First-principles data

Compound  Symmetry  Functional  Computed spin-orbit-corrected G0W0 minimum direct gap [eV]  Computed Eg,dir − Eg (G0W0+SOC) [eV]
Br6Rb2S  Fm-3m, #225  G0W0@r²SCAN (with r²SCAN's spin-orbit coupling added)  2.86  0.25
In6S7  P21/m  G0W0@r²SCAN (with r²SCAN's spin-orbit coupling added)  1.07  0.00
BaGaHSi  P3m1, #156  G0W0@r²SCAN (with r²SCAN's spin-orbit coupling added)  1.59  0.52
F12LuNa3Sb2  P3, #143  G0W0@r²SCAN (with r²SCAN's spin-orbit coupling added)  7.72  0.16
CsH3Si  P21/m, #11  G0W0@r²SCAN (with r²SCAN's spin-orbit coupling added)  4.06  0.26
AlInNa2Te4  I-42m, #121  G0W0@r²SCAN (with r²SCAN's spin-orbit coupling added)  2.20  0.17
CsPbF3 (cesium lead trifluoride)  R3c, #161  G0W0@r²SCAN (with r²SCAN's spin-orbit coupling added)  5.23  0.02
AgCsO  I4/mmm, #139  G0W0@r²SCAN (with r²SCAN's spin-orbit coupling added)  3.11  0.00
Cl2SeZn2  I-4m2, #119  G0W0@r²SCAN (with r²SCAN's spin-orbit coupling added)  4.30  0.00
r-BN  R3m  G0W0@r²SCAN (without spin-orbit coupling, for such light atoms)  6.99  0.57
Li4CdP2  R3m  G0W0@r²SCAN (with r²SCAN's spin-orbit coupling added)  2.02  0.00
BiNaO2  C2/c, #15  G0W0@r²SCAN (with r²SCAN's spin-orbit coupling added)  2.43  0.00